Calculated properties

When a sheet of SnGeS2Se2 in Cm (2 layers) is calculated with HSE06@PBE (remark: doubtful: the step to a band edge, which was taken from another method's bands, may not hold here), the calculated bandgap energy is 0.9 eV.
We ran PBE on GeSiO4(001) surface in P2_1 (21.4 Å thin film) and found that its calculated bandgap energy is 2.7 eV.
When Cd2ZnS2Se(010) surface in Imm2 (6.2 Å thin film) is calculated with PW91, the calculated bandgap energy is 1.6 eV.
We ran LAK on Hf3ZrO8 in I-42m and found that its calculated bandgap energy is 5.2 eV.
We ran PBE on the (010) surface of PtPdSi in C2/m (3.9 Å film) and found that its calculated bandgap energy is 0.0 eV.
When B1 lead(II) sulfide(001) surface (17.7 Å thin film) is calculated with HSE06, the calculated bandgap energy is 1.5 eV. In experiments on bulk PbS (cubic, Fm-3m), the band gap is 0.41 eV (298 K).
When a thin film exposing the (11-20) face of lithium thiogallate (LiGaS2) (approximately 8 Å thick, indexed in the ordered unit cell, with Te on the outermost S sites) is calculated with PBEsol, the calculated bandgap energy is 1.7 eV.
When the (001) surface plane of low cristobalite (silica) (7.0 Å thin film) is calculated with PBE+D3, the calculated bandgap energy is 3.6 eV. In experiments on bulk SiO2 (phase not stated), the band gap is 9.0 eV (indirect).